Simulation summary

At the RPBE ΔSCF on r²SCAN+rVV10 geometries level, a surface Co atom (bonded to 7 Si, and to Zr of the adsorbate; 0.6 Å below the adsorbate-free surface's top heavy atom; one of 3 alike) beside intact adsorbed Zr(NEtMe)4 on bare CoSi2(111), ending in a Si-Co-Si trilayer (coverage 0.91 per nm²) (remark: its lab check passed, but had no case like this; its calibration, in a metal, may not carry over) shows a Co 2p3/2 BE (vs. E_F, one-point calibration to experiment) of 778.45 eV.

According to PBEsol ΔSCF on r²SCAN+rVV10 geometries, a surface Co atom (bonded to H and 9 Co; level with the adsorbate-free surface's top heavy atom; one of 2 alike) beside reacted SiH(NMe2)3 (split into C6H18N3Si (on Co) and H (on Co)) on bare Co(0001) (coverage 1.19 per nm²) (remark: its lab check passed, but had no case like this; its calibration, in a metal, may not carry over; other products may be lower; about the mean of a spin-split line) has a Co 2p3/2 BE (vs. E_F, one-point calibration to experiment) of 778.18 eV.